Simulation summary

formula  symmetry  case  functional  energy relative to the P3m1 order [meV/atom]
titanium tantalum aluminum nitride (Ti₃TaAl₂N₂)  P-3m1, no. 164  ordered P-3m1 structure with 0% unlike-atom pairs  PET-OMat-S (machine-learned potential)  18.45